Computed values

At the HSE level, the In<sub>Si</sub>-Fe<sub>i</sub> associate in diamond cubic Si (charge +1, spin 2, about Cs symmetry, nucleus: Si with 4 Si at 2.35 to 2.40 Å and 1 Fe at 2.74 Å, 2.74 Å from the atom with the most spin, mean of 2 alike) (remark: the isotropic part lacks core polarization) shows a ²⁹Si Fermi contact term of -4.75 MHz and an anisotropic HF interaction constant b for ²⁹Si (defined by A∥ = a + 2b) of -0.81 MHz.